Computed values

ordered Cd0.5Zn0.5S0.75Te0.25 in R3m / DFT-PBEsol / lowest optical phonon frequency at Γ (imaginary shown as negative): 22.47 cm⁻¹
LaPtBN(100) slab in P4/nmm, 9.5-Å-thick slab / DFT-r2SCAN / γ_surf: 1.68 J/m2